tetragonal Cu2BiInSe4 in I-42m, tetragonal by HSE06+SOC (remark: doubtful: the step to a band edge, which was taken from another method's bands, may not hold here) -> calculated maximum gap around the Fermi energy 1.220 eV, calculated E_LUMO − E_HOMO 1.220 eV
cubic ScZrRuCo in F-43m, cubic by GGA-PBEsol -> density of states within about 0.2 eV of the Fermi energy 0.497 states/eV per atom, average band velocity magnitude at EF 3.507 10⁵ m/s, G_VRH 68.90 GPa, Hill-averaged Young's modulus 181.4 GPa, elastic constant C11 271.8 GPa, elastic constant C12 111.5 GPa
In5N2AsSb2 in Cm, (010) surface, 8.0 Å film by N12 -> ionisation energy 4.52 eV
Y6As5Bi in C2/m, neutral O interstitial, 36-atom cell, from the pure elements by MACE-MPA-0 (machine-learned potential) -> E_f -2.27 eV